MACE-MPA-0 (machine-learned potential) run on strontium tantalum oxide SrTa7O9 (P4/mmm, #123) finished: Hill shear modulus = 85.62 GPa, aggregate Young's modulus Y (VRH) = 224.4 GPa, c11 = 364.0 GPa, c12 = 138.1 GPa, c13 = 139.4 GPa, c33 = 246.5 GPa